1. Sr2TiNbO6 (I4/m), +3% biaxial strain in the (001) plane: PBE density of states N(E) averaged over approximately EF ± 0.2 eV 0.235 states/eV per atom, E_strain 20.54 meV atom⁻¹, average in-plane stress (tensile positive) 8.555 GPa
2. LaZn2 (P6/mmm), at 1 GPa: PBE density of states N(E) averaged over approximately EF ± 0.2 eV 0.788 states/eV per atom, mean Fermi velocity ⟨vF⟩ 4.198 10⁵ m/s
3. TaNbP2 (P3m1): rev-vdW-DF2 (remark: doubtful) density of states N(E) averaged over approximately EF ± 0.2 eV 0.419 states/eV per atom
4. VPtSi (F-43m): PBEsol density of states N(E) averaged over approximately EF ± 0.2 eV 0.837 states/eV per atom, mean Fermi velocity ⟨vF⟩ 1.635 10⁵ m/s, spin polarization P close to the Fermi level 94.74 %, maximum local spin moment 0.976 μ_B